{"compound": "Ga2AgAu4La", "space_group": "R-3m", "system": "substitutional Cd impurity at the Ag site (CdAg), 1 in every 4 substituted", "method": "TM", "D(E) averaged from about 0.4 eV below to about 0.4 eV above E_F [states/eV per atom]": 0.378}
{"compound": "güggenite (Cu2MgO3)", "system": "substitutional N impurity at the O site (NO) (5-fold site), doped with 8.33% nitrogen", "method": "GGA-PBEsol", "D(E) averaged from about 0.4 eV below to about 0.4 eV above E_F [states/eV per atom]": 0.336}
{"compound": "Sn9La2Mg", "space_group": "P4/mmm", "system": "neutral Mg antisite on the La site (MgLa), simulation box of 24 atoms", "method": "r²SCAN", "D(E) averaged from about 0.4 eV below to about 0.4 eV above E_F [states/eV per atom]": 0.450}
{"compound": "SnInNi2Co2Sb2", "space_group": "Pmm2", "method": "r²SCAN-L", "D(E) averaged from about 0.4 eV below to about 0.4 eV above E_F [states/eV per atom]": 0.738}
{"compound": "PdPtTe3Se", "system": "neutral vacancy on the Te sublattice (VTe) (site 1 of 3) in a sheet, simulation box of 24 atoms", "method": "HSE", "D(E) averaged from about 0.4 eV below to about 0.4 eV above E_F [states/eV per atom]": 0.321}
{"compound": "Sn2Pd9Fe", "space_group": "P4/mmm", "method": "DFT-LDA", "D(E) averaged from about 0.4 eV below to about 0.4 eV above E_F [states/eV per atom]": 0.732, "spin polarization near the Fermi level [%]": -20.32, "largest on-site spin moment [Bohr magnetons]": 3.249}
{"compound": "AlAg5Co2", "space_group": "P4mm", "method": "r²SCAN", "D(E) averaged from about 0.4 eV below to about 0.4 eV above E_F [states/eV per atom]": 0.499, "spin polarization near the Fermi level [%]": -41.17, "largest on-site spin moment [Bohr magnetons]": 2.090}
{"compound": "SnGaMg14", "space_group": "Amm2", "system": "neutral Ga antisite on the Mg site (GaMg) (site 2 of 7), simulation box of 32 atoms", "method": "HSE", "D(E) averaged from about 0.4 eV below to about 0.4 eV above E_F [states/eV per atom]": 0.342}
{"compound": "TaSi2", "space_group": "P3212", "system": "substitutional Li impurity at the Ta site (LiTa), 1 in every 9 substituted", "method": "GGA-PBEsol", "D(E) averaged from about 0.4 eV below to about 0.4 eV above E_F [states/eV per atom]": 0.278}
{"compound": "IrZnIn2", "space_group": "P63/mmc", "system": "neutral Ne interstitial, 32-atom cell", "method": "GGA-PBEsol", "D(E) averaged from about 0.4 eV below to about 0.4 eV above E_F [states/eV per atom]": 0.233}
{"compound": "Hf5Ge3", "space_group": "P63/mcm", "method": "HSE", "D(E) averaged from about 0.4 eV below to about 0.4 eV above E_F [states/eV per atom]": 0.369}
{"compound": "ordered Zr0.25Ti0.75PtSi", "space_group": "Pm", "system": "substitutional Mg impurity at the Ti site (MgTi) (site 1 of 3), 1 in every 6 substituted", "method": "GGA-PBEsol", "D(E) averaged from about 0.4 eV below to about 0.4 eV above E_F [states/eV per atom]": 0.465}
{"compound": "Ir3Mo", "space_group": "P63/mmc", "system": "substitutional Ag impurity at the Ir site (AgIr), 1 in every 18 substituted", "method": "r²SCAN", "D(E) averaged from about 0.4 eV below to about 0.4 eV above E_F [states/eV per atom]": 0.639}
{"compound": "Ti3Nb2W2N7", "space_group": "P3m1", "system": "Pb substituting for W (site 2 of 2), 25% Pb", "method": "DFT-LDA", "D(E) averaged from about 0.4 eV below to about 0.4 eV above E_F [states/eV per atom]": 0.403}
{"compound": "rock-salt ScSe", "system": "substitutional N impurity at the Se site (NSe), 1 in every 16 substituted", "method": "HSE", "D(E) averaged from about 0.4 eV below to about 0.4 eV above E_F [states/eV per atom]": 0.484}
{"compound": "Zr3HfCN3", "space_group": "P4mm", "system": "neutral vacancy on the Zr sublattice (VZr) (next to 4 C and 2 N), simulation box of 32 atoms", "method": "HISS", "D(E) averaged from about 0.4 eV below to about 0.4 eV above E_F [states/eV per atom]": 0.164}
{"compound": "In3Au6Sb2", "space_group": "P21/c", "method": "r²SCAN+D3(BJ)-ATM", "D(E) averaged from about 0.4 eV below to about 0.4 eV above E_F [states/eV per atom]": 0.307}
{"compound": "Pt2YCa", "space_group": "P4/mmm", "system": "neutral Ca antisite on the Y site (CaY), simulation box of 32 atoms", "method": "GGA-PBEsol", "D(E) averaged from about 0.4 eV below to about 0.4 eV above E_F [states/eV per atom]": 0.399}
{"compound": "PbO2", "space_group": "Pnma", "system": "substitutional Nb impurity at the Pb site (NbPb), 1 in every 8 substituted", "method": "GGA-PBEsol", "D(E) averaged from about 0.4 eV below to about 0.4 eV above E_F [states/eV per atom]": 0.100}
{"compound": "GeSi3C", "space_group": "Cm", "system": "neutral vacancy on the C sublattice (VC) (next to 1 Ge and 3 Si), simulation box of 40 atoms", "method": "DFT-LDA", "D(E) averaged from about 0.4 eV below to about 0.4 eV above E_F [states/eV per atom]": 0.157}
{"compound": "InTi2", "space_group": "Cmcm", "system": "substitutional Mg impurity at the In site (MgIn), 1 in every 12 substituted", "method": "optPBE-vdW", "D(E) averaged from about 0.4 eV below to about 0.4 eV above E_F [states/eV per atom]": 1.193}
{"compound": "MgLa2Al", "space_group": "P4/mmm", "system": "Zn substituting for Al, 1 in 8", "method": "r²SCAN+SOC", "D(E) averaged from about 0.4 eV below to about 0.4 eV above E_F [states/eV per atom]": 0.778}
{"compound": "Pt6Cu5As", "space_group": "Immm", "method": "GGA-PBEsol", "D(E) averaged from about 0.4 eV below to about 0.4 eV above E_F [states/eV per atom]": 0.483, "G_H [GPa]": 66.29, "Hill-averaged Young's modulus [GPa]": 180.7, "Poisson's ratio (Voigt–Reuss–Hill average)": 0.363, "longitudinal sound velocity v_l (polycrystalline) [km/s]": 4.388, "transverse elastic wave velocity in the polycrystal [km/s]": 2.037}
{"compound": "ordered LaPdSi0.5Ge1.5", "space_group": "Amm2", "method": "GGA-PBEsol", "D(E) averaged from about 0.4 eV below to about 0.4 eV above E_F [states/eV per atom]": 0.424, "mixing energy relative to LaPdGe2 and LaPdSi2 in the Cmcm structure [meV atom⁻¹]": 14.84}